{"compound": "monoclinic hafnium oxide", "system": "F_O-N_O associate, charge +1, spin 1/2, on the O site with 3 Hf at a mean 2.08 Å and the O site with 3 Hf at a mean 2.08 Å, about C1 symmetry, nucleus: Hf with 5 O at 2.06 to 2.19 Å, 1 N at 2.10 Å and 1 F at 2.17 Å, 2.1 Å from the atom with the most spin", "method": "HSE06", "remark": "this charge is never the stable one", "net spin on the atom (in its Voronoi cell) [electrons]": 0.011, "net s spin on the atom (in its PAW sphere) [electrons]": -0.001, "net p spin on the atom (in its PAW sphere) [electrons]": 0.001, "net d spin on the atom (in its PAW sphere) [electrons]": 0.005}
{"compound": "clean Co(0001)", "system": "ordered monolayer of the phosphonic acid C12H27O3P (R-PO(OH)2 → RPO3H* + ½ H2, R = dodecyl), molecules packed at 4.76 per nm², 1 to a cell", "method": "rev-vdW-DF2", "number of gauche bonds in the tails [per cell]": 0, "mean number of bonds to the surface [per molecule]": 3, "mean bond length from the molecule's O to the surface's Co [Å]": 2.15}
{"compound": "dissociation of TaO(NH2)2⁺ into TaO(NH2)⁺ and NH2 in the gas phase", "method": "ωB97M-V//ωB97X-D3(BJ)", "remark": "not checked against measurements", "dissociation energy at 0 K [eV]": 4.77}
{"compound": "short-circuited Pd(001)/PbTiO3(001)/Pd(001) capacitor with a tetragonal P4mm film", "system": "17 cation planes thick, ending in PbO, fcc Pd strained to fit the film, abrupt single-domain model, planes counted from the interface that the polarization points away from", "method": "r2SCAN+rVV10", "remark": "not checked against measurements", "out-of-plane polar cation-anion offset in cation plane 7 [Å]": 0.40, "out-of-plane polar cation-anion offset in cation plane 8 [Å]": 0.30, "out-of-plane polar cation-anion offset in cation plane 9 [Å]": 0.40, "out-of-plane polar cation-anion offset in cation plane 10 [Å]": 0.30, "out-of-plane polar cation-anion offset in cation plane 11 [Å]": 0.40, "out-of-plane polar cation-anion offset in cation plane 12 [Å]": 0.30}
{"compound": "extra Pb atom in fluorosilicate glass (SiOF) with 7% F", "system": "charge q = +1, average of all cells", "method": "r2SCAN+rVV10 on r2SCAN geometries", "remark": "not checked against measurements; the glass is a bond-switching model", "barrier to migrate 10 Å from its lowest site [eV]": 1.19}
{"compound": "In-Ga-Zn oxide (amorphous, 1:3:2 metal atomic ratio)", "system": "Zn atom (bonded to 3 O and 1 H; to 4 O without the defect; 1.77 Å from the defect) at an O vacancy holding one H (charge +1; as H on metal; the missing O was bonded to 2 Ga and 1 Zn; nearest metals Ga at 1.9 Å, Zn at 1.9 Å, Ga at 2.4 Å, Ga at 3.7 Å and Zn at 3.9 Å)", "method": "r2SCAN", "remark": "such values missed their lab check; a learned potential made the glass", "quadrupole coupling C_Q of ⁶⁷Zn [MHz]": 12.5, "field-gradient asymmetry η": 0.80}
{"compound": "NiAl (nickel monoaluminide)", "space_group": "Pm-3m, No. 221", "system": "isolated 0.72 nm thick (100) slab, 5 atomic layers thick, Al-terminated top and bottom, top side covered with 6.1 ordered Cl adatoms per nm², current in the [011] direction at 300 K", "method": "RPBE on rescaled r2SCAN geometries", "remark": "not checked against measurements", "ballistic conductance per width (Fermi level shifted by -0.2 eV) [G₀/nm]": 9.14, "ballistic conductance per width (Fermi level shifted by -0.1 eV) [G₀/nm]": 8.62, "ballistic conductance per width (Fermi level shifted by +0.1 eV) [G₀/nm]": 8.62, "ballistic conductance per width (Fermi level shifted by +0.2 eV) [G₀/nm]": 9.25}
{"compound": "two-atom system of uncharged P and Xe in free space", "system": "in the lowest electronic state located", "method": "scalar-relativistic r2SCAN", "highest occupied orbital energy (0.6 Å apart) [eV]": -3.29, "highest occupied orbital energy (0.7 Å apart) [eV]": -3.04, "highest occupied orbital energy (0.8 Å apart) [eV]": -3.96, "highest occupied orbital energy (0.9 Å apart) [eV]": -3.79, "highest occupied orbital energy (1 Å apart) [eV]": -3.31, "highest occupied orbital energy (1.1 Å apart) [eV]": -3.35}
{"compound": "AlN(10-10) slab with a single H adsorbed on every top-layer N and a single NH2 on every top-layer Al", "system": "cell's unreacted N-H bonds (5, held in place) around the step N-H* + MoO2Cl2 → N-MoO2Cl* + HCl, 0.9 nm² surface cell", "method": "PBEsol Born charges", "remark": "not checked against measurements; rough, from few k-points", "summed infrared intensity of their stretches (before the step, field normal to the surface) [km/mol]": 114}
{"compound": "clean Mo(110)", "system": "MoO2Cl2 adsorbed on a full inhibitor layer of hexamethyldisilazane (bound by SiMe3(NHSiMe3) → SiC3H10N* + SiC3H9*; 1.3 per nm²), surface cell area 1.54 nm²", "method": "optB88-vdW//r2SCAN+rVV10", "remark": "not checked against measurements; the adsorbed precursor is ionized, so this holds only at about one per cell", "molecular adsorption energy (negative if bound) [eV]": -0.67}
{"compound": "intermetallic FeAl6", "space_group": "Cmcm, No. 63", "system": "DFT-r2SCAN optimised structure, b_0 < a_0 < c_0", "method": "PBEsol", "ballistic conductance per area (across the (111) plane) [×10¹⁵ S/m²]": 0.355}
{"compound": "TiO2(101) (anatase, clean surface)", "system": "Cl atom (in Cl3MoO; bonded to Mo; Cl-Mo 2.25 Å) of reacted MoOCl4 (split into Cl3MoO (on O and Ti) and Cl (on Ti)), surface coverage 0.86 nm⁻²", "method": "HSE06 ΔSCF on r2SCAN+rVV10 geometries", "remark": "its lab check passed, but had no case like this; other products may be lower", "core-level Cl 2p3/2 binding energy (from the vacuum level of the adsorbate-free surface, calibrated to one measured line) [eV]": 204.49}
{"compound": "amorphous InGaZnO4 generated with a cooling rate of 270 K/ps", "system": "O atom (bonded to 2 In and 2 Zn; 3.73 Å from the defect) at an O vacancy holding two H (charge +2; as one H on metal and a hydroxyl; the missing O was bonded to 2 In and 1 Ga; nearest metals Ga at 1.8 Å, In at 2.4 Å, Zn at 2.9 Å, In at 3.0 Å and In at 3.7 Å)", "method": "HSE06 on r2SCAN geometries", "remark": "such values missed their lab check; a learned potential made the glass", "quadrupole coupling C_Q of ¹⁷O [MHz]": 5.51}
{"compound": "beta-Ga2O3", "space_group": "C2/m", "system": "Ir on Ga's site, on the 4i site with 6 O neighbours at a mean 2.00 Å", "method": "r2SCAN with HSE06 band edges", "remark": "a further charge may be stable", "highest stable charge [e]": 2, "lowest stable charge [e]": 0.00}
{"compound": "BMe3 adsorbed on Ir(111), with a quarter layer of O in fcc hollows (2×2)", "system": "molecular adsorption, coverage 0.98 nm⁻²", "method": "rev-vdW-DF2", "shortest bond from adsorbate B to surface O [Å]": 1.65}
{"compound": "an isolated pair of neutral N atoms", "system": "lowest electronic state found, classical scattering by the repulsive part of the potential, N striking N at rest, by laboratory energy", "method": "scalar-relativistic r2SCAN", "remark": "not checked against measurements", "nuclear stopping cross section (at 200 eV) [eV Å²]": 110, "nuclear stopping cross section (at 600 eV) [eV Å²]": 189, "nuclear stopping cross section (at 2000 eV) [eV Å²]": 235, "nuclear stopping cross section (at 6000 eV) [eV Å²]": 233}